At the rev-vdW-DF2//r2SCAN+rVV10 level, (cyclopentadienyl)tris(dimethylamido)hafnium adsorbed on a full inhibitor layer of (dimethylamino)trimethylsilane (bound by SiMe3(NMe2) → SiC5H14N* + ½ H2; 2.0 per nm²) on clean tungsten (110) surface (1.48 nm² cell) (remark: not checked against measurements) shows a non-dissociative adsorption energy (negative if bound) of -0.61 eV.
According to r2SCAN+rVV10, MoO2Cl2 adsorbed on a full inhibitor layer of acetic acid (bound by AcOH + NH2* → C2H3O2* + NH3; 4.3 per nm²) on amorphous Si3N4 film surface with NH2 and NH site densities of 4.3 and 4.3 nm⁻², respectively (1.16 nm² cell) (remark: not checked against measurements; one patch of a glass that a learned potential made; the slab has a lower form) has a non-dissociative adsorption energy (negative if bound) of -1.01 eV.
According to optB88-vdW//r2SCAN+rVV10, tetrakis(dimethylamido)hafnium adsorbed on a full inhibitor layer of chlorotrimethylsilane (bound by SiMe3Cl → SiC3H8Cl* + ½ H2; 1.9 per nm²), less one molecule per cell, on clean ruthenium (0001) surface (1.57 nm² cell) (remark: not checked against measurements; includes a rearrangement of the surface; the inhibitors move aside, over an unknown barrier; the reference layer relaxed to a lower form) has a non-dissociative adsorption energy (negative if bound) of -1.80 eV.
According to rev-vdW-DF2//r2SCAN+rVV10, acetic acid adsorbed on Si(100)-(2×1):H with one H per dimer atom (1.18 nm² cell) (remark: not checked against measurements) has a non-dissociative adsorption energy (negative if bound) of -0.32 eV.
According to rev-vdW-DF2//r2SCAN+rVV10, 3-hexyne adsorbed on amorphous HfO2 surface bearing 6.7 OH groups per nm² (1.19 nm² cell) (remark: not checked against measurements; one patch of a glass that a learned potential made) has a non-dissociative adsorption energy (negative if bound) of -0.77 eV.
According to r2SCAN+rVV10, MoOCl4 adsorbed on a full inhibitor layer of bis(dimethylamino)dimethylsilane (bound by SiMe2(NMe2)2 + H* → SiC4H12N* + C2H7N; 1.8 per nm²) on amorphous Al2O3 with 7.2 OH per nm² (1.11 nm² cell) (remark: not checked against measurements; one patch of a glass that a learned potential made; the slab has a lower form) has a non-dissociative adsorption energy (negative if bound) of -0.74 eV.
At the optB88-vdW//r2SCAN+rVV10 level, diethyl sulfide adsorbed on clean molybdenum (110) surface (1.12 nm² cell) (remark: not checked against measurements) shows a non-dissociative adsorption energy (negative if bound) of -2.10 eV.
At the HSE06-D3(BJ)//r2SCAN+rVV10 level, MoO2Cl2 adsorbed on a full inhibitor layer of dichlorodimethylsilane (bound by SiMe2Cl2 + H* → SiC2H6Cl* + HCl; 2.8 per nm²), less one molecule per cell, on amorphous SiO2 surface bearing 4.1 OH groups per nm² (1.45 nm² cell) (remark: not checked against measurements; one patch of a glass that a learned potential made; the slab has a lower form) shows a non-dissociative adsorption energy (negative if bound) of -0.81 eV.